Calculated properties

- Br₅ClOs (P1̄, no. 2): r2SCAN+rVV10 shifted to the HSE06 gap calculated onset–gap separation (E_onset − E_gap) 0.08 eV, photon energy at which the direct absorption coefficient reaches 10 μm⁻¹ 0.83 eV, ideal PCE at 0.5 μm absorber thickness (direct transitions only) 21.7 %
- AgCl₂Cs₂F₂ (Cmce, no. 64): r2SCAN+rVV10 shifted to the HSE06 gap calculated onset–gap separation (E_onset − E_gap) 0.82 eV, photon energy at which the direct absorption coefficient reaches 10 μm⁻¹ 2.89 eV, direct optical absorption coefficient α at λ = 589 nm 0.00 per μm, ideal PCE at 0.5 μm absorber thickness (direct transitions only) 4.1 %
- Br₆KNiRu (P312, no. 149): r2SCAN+U+rVV10 shifted to the HSE06 gap calculated onset–gap separation (E_onset − E_gap) 0.09 eV, photon energy at which the direct absorption coefficient reaches 10 μm⁻¹ 3.19 eV, direct optical absorption coefficient α at λ = 589 nm 2.4 per μm, ideal PCE at 0.5 μm absorber thickness (direct transitions only) 15.1 %
- AtBrGa (P1, no. 1): r2SCAN+rVV10 shifted to the HSE06 gap calculated onset–gap separation (E_onset − E_gap) 0.13 eV, photon energy at which the direct absorption coefficient reaches 10 μm⁻¹ 2.96 eV, direct optical absorption coefficient α at λ = 589 nm 0.00 per μm, ideal PCE at 0.5 μm absorber thickness (direct transitions only) 11.8 %